At the DD-RSH-CAM level, TiBaN2 (space group P4/nmm) shows a calculated widest band gap in the vicinity of the Fermi level of 2.075 eV and a calculated occupied-unoccupied gap of 2.075 eV.
According to HSE06+D3, a sheet of BaSe2O5 (space group C2/c) (2 layers) has a CBM depth below vacuum of 2.40 eV.
According to mBEEF, the (110) surface of Nb2CrRu (space group P4/mmm) (8.7 Å film) (remark: doubtful: the cells may be in different spin or electronic states, so their differences needn't come from the stated change) has a density of states N(E) averaged over approximately E_F ± 0.2 eV of 0.959 states/eV per atom.
At the vdW-DF-cx level, Al2GaPAs2 (space group Immm) shows a density of states N(E) averaged over approximately E_F ± 0.2 eV of 0.420 states/eV per atom.